First-principles data

[a mean-field microkinetic model on r²SCAN+rVV10//rev-vdW-DF2 (worse than guessing on published processes)] thermal ALD of Mo on Mo(110) from MoH2Cp2, then O2, then CH3OH, doses: 10 Pa for 2 s then 100 Pa for 10 s then 100 Pa for 10 s, with 5 s purges (remark: this model missed its lab check; the model has no sink for the precursor's carbon, so any that stays limits growth; saturation is unsure, as dense layers rebuild the surface; self-limited growth, with solid MoO2 favoured): net areal density of Mo atoms added per cycle at 200 °C = 1.1 atoms/nm²